Computed values

Compound; Case; Functional; Remark; Result
bare β-Si3N4(0001); Cl atom (bonded to Si of the surface) of reacted BCl3 (split into BCl2 (on N and Si) and Cl (on Si)), coverage 0.67 per nm²; r2SCAN on r2SCAN+rVV10 geometries; "the surface is metastable, as it has a lower form; other products may be lower"; "initial-state Bader charge of Cl (no core hole) -0.74 e; Cl Bader charge (core-hole state, incl. hole charge) 0.02 e; Bader electrons gained by the adsorbate upon core-hole creation (overestimates the charge transfer) 0.21"
amorphous Al2O3 with 7.2 F per nm²; Cl atom (bonded to Si, and to Al of the surface) of intact adsorbed SiMe3Cl, coverage 0.90 per nm²; r2SCAN on r2SCAN+rVV10 geometries; "one small patch, and a learned potential made the glass; the surface is metastable, as it has a lower form"; "initial-state Bader charge of Cl (no core hole) -0.79 e; Cl Bader charge (core-hole state, incl. hole charge) -0.03 e; Bader electrons gained by the adsorbate upon core-hole creation (overestimates the charge transfer) 0.09"
(0001) face of ruthenium with 25% of its hcp hollows filled by oxygen in a 2×2 superstructure; Cl atom (bonded to Mo, and to 2 Ru of the surface) of intact adsorbed MoCl5, coverage 0.99 per nm²; r2SCAN on r2SCAN+rVV10 geometries; at best metastable, as a reacted form is lower; "initial-state Bader charge of Cl (no core hole) -0.43 e; Cl Bader charge (core-hole state, incl. hole charge) 0.00 e; Bader electrons gained by the adsorbate upon core-hole creation (overestimates the charge transfer) 0.70"
Si(100)-(2×1), with one OH and one H on each dimer, and every OH on the same side of the row; "Cl atom (bonded to Zr; one of 4 alike) of intact adsorbed ZrCl4, coverage 0.85 per nm²"; r2SCAN on r2SCAN+rVV10 geometries; -; "initial-state Bader charge of Cl (no core hole) -0.65 e; Cl Bader charge (core-hole state, incl. hole charge) 0.02 e; Bader electrons gained by the adsorbate upon core-hole creation (overestimates the charge transfer) 0.13"
am-SiO2 with a surface concentration of 4.1 Si-CH3 moieties per nm²; "Cl atom (bonded to Zr; Cl-Zr 2.41 Å; one of 2 alike) of intact adsorbed ZrCl4, coverage 0.69 per nm²"; r2SCAN on r2SCAN+rVV10 geometries; "one small patch, and a learned potential made the glass; at best metastable, as a reacted form is lower"; "initial-state Bader charge of Cl (no core hole) -0.64 e; Cl Bader charge (core-hole state, incl. hole charge) 0.06 e; Bader electrons gained by the adsorbate upon core-hole creation (overestimates the charge transfer) 0.09"
a-InGaZnO4 (6.9 OH/nm²); "Cl atom (bonded to In of the surface; accepting an H bond from O) of reacted HCl (split into Cl (on In) and H (on O)), coverage 0.86 per nm²"; r2SCAN on r2SCAN+rVV10 geometries; "one small patch, and a learned potential made the glass; the surface is metastable, as it has a lower form; other products may be lower"; "initial-state Bader charge of Cl (no core hole) -0.67 e; Cl Bader charge (core-hole state, incl. hole charge) 0.07 e; Bader electrons gained by the adsorbate upon core-hole creation (overestimates the charge transfer) 0.26"
p(2×1)-O/Mo(110) (0.5 ML, threefold hollow); "Cl atom (bonded to Mo; Cl-Mo 2.26 Å) of intact adsorbed MoCl5, coverage 0.89 per nm²"; r2SCAN on r2SCAN+rVV10 geometries; "partly dissociated, with a bond stretched by over 18%; at best metastable, as a reacted form is lower; a charge-transfer final state, so the main line may lie higher"; "Cl Bader charge (core-hole state, incl. hole charge) 0.03 e; Bader electrons gained by the adsorbate upon core-hole creation (overestimates the charge transfer) 0.88"
adsorbate-free W (110) facet; "Cl atom (bonded to 3 W of the surface; one of 2 alike) of reacted BCl3 (split into BCl (on W) and 2 × Cl (on W)), coverage 0.88 per nm²"; r2SCAN on r2SCAN+rVV10 geometries; other products may be lower; "initial-state Bader charge of Cl (no core hole) -0.61 e; Cl Bader charge (core-hole state, incl. hole charge) -0.11 e; Bader electrons gained by the adsorbate upon core-hole creation (overestimates the charge transfer) 0.56"
AlN(10-10) with one NH2 on each surface Al atom and one H on each surface N atom; "Cl atom (in ClMoO2; bonded to Mo) of the adsorbed product of the step N-H* + MoO2Cl2 → N-MoO2Cl* + HCl, coverage 1.08 per nm²"; r2SCAN on r2SCAN+rVV10 geometries; the product may have lower forms; "initial-state Bader charge of Cl (no core hole) -0.62 e; Cl Bader charge (core-hole state, incl. hole charge) 0.06 e; Bader electrons gained by the adsorbate upon core-hole creation (overestimates the charge transfer) 0.26"
adsorbate-free Cu (111) facet; "Cl atom (in ClZn; bonded to Zn) of reacted ZnCl2 (split into ClZn (on Cu) and Cl (on Cu)), coverage 1.14 per nm²"; r2SCAN on r2SCAN+rVV10 geometries; other products may be lower; initial-state Bader charge of Cl (no core hole) -0.57 e
clean (110) surface of RuAl; "Cl atom (in ClSi; bonded to Si) of reacted SiCl2 (split into ClSi (on Al and Ru) and Cl (on Al and Ru)), coverage 1.00 per nm²"; r2SCAN on r2SCAN+rVV10 geometries; other products may be lower; "initial-state Bader charge of Cl (no core hole) -0.74 e; Cl Bader charge (core-hole state, incl. hole charge) -0.08 e; Bader electrons gained by the adsorbate upon core-hole creation (overestimates the charge transfer) 0.89"
clean (-111) face of HfO2 in the monoclinic phase; "Cl atom (bonded to B, and to Hf of the surface; one of 2 alike) of intact adsorbed BCl3, coverage 0.76 per nm²"; r2SCAN on r2SCAN+rVV10 geometries; -; "initial-state Bader charge of Cl (no core hole) -0.68 e; Cl Bader charge (core-hole state, incl. hole charge) 0.02 e; Bader electrons gained by the adsorbate upon core-hole creation (overestimates the charge transfer) 0.20; initial-state ΔBE(Cl 2p3/2) range across like atoms (max − min) 0.17 eV"
Ir(111) surface with a 1/4 ML (2×2) oxygen overlayer in fcc hollow sites; "Cl atom (bonded to Si, and to Ir of the surface; one of 2 alike) of intact adsorbed SiHCl3, coverage 0.98 per nm²"; r2SCAN on r2SCAN+rVV10 geometries; "partly dissociated, with a bond stretched by over 18%; at best metastable, as a reacted form is lower"; "initial-state Bader charge of Cl (no core hole) -0.51 e; Cl Bader charge (core-hole state, incl. hole charge) 0.00 e; Bader electrons gained by the adsorbate upon core-hole creation (overestimates the charge transfer) 0.60"
bare NiSi(010), in the setting Pnma, whose b is the shortest axis; "Cl atom (in Cl4Si2; bonded to Si; one of 2 alike) of reacted Si2Cl6 (split into Cl4Si2 (on Ni and Si) and 2 × Cl (on Si)), coverage 0.89 per nm²"; r2SCAN on r2SCAN+rVV10 geometries; "the thin slab distorts; the surface is metastable, as it has a lower form; other products may be lower"; "initial-state Bader charge of Cl (no core hole) -0.74 e; Cl Bader charge (core-hole state, incl. hole charge) -0.05 e; Bader electrons gained by the adsorbate upon core-hole creation (overestimates the charge transfer) 0.85; initial-state ΔBE(Cl 2p3/2) range across like atoms (max − min) 0.33 eV"